Simulation summary

* InGaCl6, sheet: r²SCAN in-plane ⟨Y$_{2D}$⟩ 24.72 N/m
* titanium chromium chloride TiCrCl$_{6}$, two-dimensional (2D) nanosheet: SevenNet-l3i5 (machine-learned potential) in-plane ⟨Y$_{2D}$⟩ 23.72 N/m
* chromium trichloride (CrCl$_{3}$), two-dimensional (2D) nanosheet: SOGGA in-plane ⟨Y$_{2D}$⟩ 36.02 N/m, maximum spin magnetic moment on a single atom 2.832 μ_B
* GaCl3, sheet: BLYP+D3 in-plane ⟨Y$_{2D}$⟩ 28.67 N/m
* indium trichloride (InCl$_{3}$), two-dimensional (2D) nanosheet: BLYP+D3 in-plane ⟨Y$_{2D}$⟩ 17.96 N/m